LaYGa2 (P4/mmm), Ga-site Hg, on 1 of 16 sublattice sites
functional: DFT-PBEsol
density of states within about 0.4 eV of the Fermi level: 0.609 states/eV per atom

La4Pt3Ag (Pmm2), Ag-site Pb, on 1 of 4 sublattice sites
functional: DFT-HSE06
substitution energy: -0.62 eV

purple gold (AuAl2), Al-site Sb, on 1 of 16 sublattice sites
functional: MS-B86bl
substitution energy: 1.10 eV

Cu3Sn (I4/mmm), neutral C interstitial, 32-atom host supercell, Sn-rich regime
functional: DFT-r2SCAN
formation energy: 3.19 eV

CrRu2 (Pnma)
functional: PBEsol+SOC
density of states within about 0.4 eV of the Fermi level: 0.865 states/eV per atom

PdPt2F9 (P321)
functional: vdW-DF-cx
remark: doubtful: it relaxed to a cell whose proportions differ from the given one's by over 8%
density of states within about 0.4 eV of the Fermi level: 0.505 states/eV per atom

(100) Fr5AuBr4 surface (I4/mmm), d_slab = 10.3 Å
functional: DFT-HSE06
surface energy: 0.15 J/m2

La2Pt4Al3Si (C222)
functional: DFT-r2SCAN
density of states within about 0.4 eV of the Fermi level: 0.527 states/eV per atom

SC16 GaAs, As-site C, C doping level: 12.5%
functional: DFT-r2SCAN
lattice constant a: 6.796 Å
mean distance from the doped site to its 4 nearest neighbours: 2.040 Å
change in volume per atom: -7.079 %

Hf4MoC5 (R-3m)
functional: r2SCAN+SOC
density of states within about 0.4 eV of the Fermi level: 0.201 states/eV per atom

Ag5Al7 (P2/m), neutral Ag-on-Al antisite (next to 2 Ag and 10 Al), 24-atom cell
functional: DFT-HSE06
density of states within about 0.4 eV of the Fermi level: 0.284 states/eV per atom

(110) Sr2CaBN3 surface (P4/mmm), d_slab = 5.2 Å
functional: DFT-r2SCAN
electron affinity: 1.44 eV

TiTaB3 (Cmcm), neutral Ta monovacancy, simulation box of 50 atoms
functional: DFT-PBEsol
density of states within about 0.4 eV of the Fermi level: 0.219 states/eV per atom

RuAl2 (Fddd), Mn substituting for Ru, 1 in 16
functional: AM05
remark: doubtful: it includes the strain energy of another functional's geometry
substitution energy: 1.64 eV

Li3RhH4 (Cmcm), neutral Li self-interstitial, vs. pure elements, 48 atoms/cell
functional: MS2
remark: doubtful: it includes the strain energy of another functional's geometry
formation energy: -0.18 eV

Ba6PtS5 (C2/m), neutral S vacancy (site 3 of 3), 36-atom cell, from the pure elements
functional: DFT-HSE06
remark: doubtful: it includes the strain energy of another functional's geometry
formation energy: 4.81 eV

Mg2AlGa3S4Se4 (P1)
functional: DFT-r2SCAN
formation energy: -1.08 eV/atom

Cu3AgZn2Si2S8 (P1)
functional: TASK
theoretical band gap: 2.43 eV

Mn6SiGeC2 (I-42m)
functional: PBEsol+DMFT
largest lasting moment of a d shell in the paramagnet: 0.902 μB
largest instantaneous moment of a d shell: 2.141 μB
mass enhancement of the quasiparticles: 2.343

NbW2CN2 (Amm2)
functional: PET-OMAD-S (machine-learned potential)
bulk modulus: 350 GPa

(11-20) Hg3S2Se surface (P3m1), d_slab = 8.4 Å
functional: rMS-RPBEl
remark: doubtful: the cells may differ in a second way, such as a distortion that only some of them made, so their differences needn't come from the stated change
ionization energy: 5.37 eV

ThRhSb (F-43m), (110) surface, 7.0 Å film
functional: DFT-PBEsol
work function: 3.53 eV

YSc3C2S2 (P3m1), neutral C self-interstitial, vs. pure elements, 32 atoms/cell
functional: DFT-r2SCAN
formation energy: 1.27 eV

GdNiAl (P-62m), (10-10) surface, 5.9 Å film
functional: DFT-HSE06
theoretical band gap: 0.00 eV

Fe2RuIr8 (C2/m)
functional: DFT-PBEsol
remark: not the ground state
mean distance from Fe to its 12 nearest neighbours: 2.663 Å
mean distance from Ru to its 12 nearest neighbours: 2.682 Å

MgSc2Au4In, thin film exposing the (11-20) face, approx. thickness: 12 Å, orientation: {110} (parent cubic basis)
functional: DFT-PBEsol
work function: 4.06 eV

SnS (I4/m)
functional: MS-PBEl
remark: doubtful: it includes the strain energy of another functional's geometry
formation energy: -0.30 eV/atom
measured: SnS (Pnma): formation enthalpy = -102 kJ/mol

thortveitite (Sc2Si2O7) (C2/m), Te substituting for Sc, 1 in 8
functional: DFT-HSE06
lattice constant a: 6.614 Å
lattice constant b: 8.560 Å
lattice constant c: 4.658 Å
mean distance from the doped site to its 6 nearest neighbours: 2.374 Å
change in volume per atom: 1.648 %

FePbO3 (R-3), sheet, 2 layers
functional: rev-vdW-DF2
net magnetic moment: 0.40 μB/atom

Pt2Au (I4/mmm)
functional: MACE-MPA-0 (machine-learned potential)
volume: 16.5 Å³/atom

CuMn5S8 (F-43m), neutral S monovacancy (next to 1 Cu and 3 Mn), simulation box of 28 atoms
functional: HISS
remark: doubtful: the run may have ended in a false, metastable or unconverged electronic or spin state
net spin moment of the cell: 20 μB

Bi2O2Te (I4/mmm), Mn substituting for Bi, 1 in 10
functional: r2SCAN+rVV10
net spin moment of the cell: 4 μB
largest spin moment on one atom: 3.361 μB